Q: What does r2SCAN+rVV10 give for Ag(111) on La2SiO5(100) (X1 oxyorthosilicate structure)?
A: The spacing is 2.59 Å.

Q: What does r2SCAN+rVV10 give for Cu(001) on Mg-ended KMgF3(001) (cubic perovskite structure)?
A: The spacing is 2.55 Å.